Computed values

Formula, Symmetry, Case, Method, Remark, Result
HfO₂, No. 29, "N_O defect, on the O site with 3 Hf neighbours at a mean 2.10 Å, net spin 0 μB at charge +1 and 1 μB at charge 0", r2SCAN meta-GGA, this method missed its lab check, charge-state transition level (+/0) referenced to the VBM 0.81 eV; charge-state transition level (+/0) under the CBM 4.13 eV
sapphire (Al₂O₃), -, "Si_Al-Hᵢ complex, net spin 1 μB at charge +1 and 0 μB at charge 0, in a metastable form at charge 0", HISS, one charge is never the lowest (negative U); this method missed its lab check, charge-state transition level (+/0) referenced to the VBM 5.15 eV; charge-state transition level (+/0) under the CBM 4.29 eV
4H-SiC, P63mc, "vacancy of C next to interstitial H, on the quasi-cubic site of C, net spin 1 μB at charge +2 and 0 μB at charge +1, in a metastable form at charge +2", HSE06 hybrid DFT, one charge is never the lowest (negative U), charge-state transition level (2+/+) referenced to the VBM 0.67 eV; charge-state transition level (2+/+) under the CBM 2.47 eV